DFT results

1. CdZnCl4 (C2/m), sheet, 3 layers: RPBE+D3 valence band maximum below the vacuum level 7.74 eV
2. Sc2AlN3 (Immm), (001) surface, 18.3 Å film: GGA-PBE valence band maximum below the vacuum level 3.34 eV
3. GeS2 (P3221), (0001) surface, 9.2 Å film: HSE valence band maximum below the vacuum level 7.25 eV
4. orthorhombic ordered Sc0.6Al0.4N(010) surface (Immm), 4.4 Å slab: GGA-PBE valence band maximum below the vacuum level 3.77 eV
5. hexagonal ZrSiC2(11-20) surface (P63mc), 8.2 Å slab: revPBE valence band maximum below the vacuum level 3.29 eV
6. Janus SnSSe, sheet, 2-layer-thick film: LDA (remark: doubtful) valence band maximum below the vacuum level 6.01 eV
7. monoclinic BiSb3Te6 (Cm), sheet, 1 ML: PBE+D3(BJ) valence band maximum below the vacuum level 5.01 eV
8. orthorhombic LiBiSeTe(100) surface (Pmn21), 8.9 Å slab: HSE06@PBE valence band maximum below the vacuum level 5.42 eV
9. β-bismuth trifluoride(100) surface, 9.8 Å slab: GGA-PBEsol valence band maximum below the vacuum level 7.71 eV
10. trigonal ordered Mg0.5Zn0.5O(11-20) surface (P3m1), 6.6 Å slab: PBE+D3(BJ) valence band maximum below the vacuum level 5.80 eV
11. In5GaSe5S (Cm), sheet, 2 layers: PBE+D3(BJ) (remark: doubtful) valence band maximum below the vacuum level 5.56 eV
12. BN (boron nitride), sheet: GGA-PBE valence band maximum below the vacuum level 5.75 eV